Formula & Symmetry & Method & Result \\
\hline
Y3MnCo8 & R3m & r2SCAN & worst-axis ρ_0λ 25.7 ×10⁻¹⁶ Ω m²; transport spin polarization P_t 39 % \\
orthorhombic Y5AsSe4 & Immm & r2SCAN & worst-axis ρ_0λ 14.7 ×10⁻¹⁶ Ω m² \\
tetragonal Rb2CdSnTe4 & I-42m & r²SCAN+rVV10 & minimum Sn–Te interatomic distance 2.78 Å; minimum Cd–Te interatomic distance 2.88 Å; NN Rb–Rb separation 3.70 Å \\
trigonal GdCrIrO6 & P-31c & r²SCAN+U & magnetization 0.74 T \\